Calculated properties

WN₂ (tungsten dinitride) (space group P6₄22) by DFT-HSE06 → calculated minimum direct band gap 1.788 eV
Al₂Ca₂Se₅ (space group P-3m1), Ge_Al, 1 out of 8 by DFT (LDA) (remark: doubtful: it includes the strain energy of another functional's geometry) → ΔE_sub 2.12 eV
Ta9As2Te16 (space group P1), close pair by rMS-RPBEl → density of states N(E) averaged over approximately EF ± 0.4 eV 0.408 states/eV per atom
Pt4S5Te3 (space group Pm), sheet, 1 layer by HSE06+D3(BJ) (remark: doubtful) → electron affinity 4.16 eV